DFT results

formula	symmetry	functional	electron effective mass m* [mₑ]
K4Y3PuSe8	R-3m, rhombohedral	r²SCAN+rVV10	9.20